Computed values

When Nb3W4Mo [P4/mmm] (-1% uniaxial strain along [110]) is calculated with PBEsol, the reflectance at 589 nm is 58.87 %, the refractive index at 589 nm is 3.473, the extinction coefficient at 589 nm is 3.710, the refractive index at 193 nm is 0.978 and the extinction coefficient at 193 nm is 3.179.

When BaMnNiP2 [I-4m2] is calculated with r2SCAN, the volume is 18 Å³ per atom.

When ordered Hg0.5Zn0.5SnSb2 [Ama2] is calculated with GAM (remark: doubtful: it includes the strain energy of another functional's geometry), the energy relative to the I-4 order is 23.50 meV/atom.

We ran HSE06 on GeSeTe [I212121] and found that its theoretical band gap is 1.7 eV.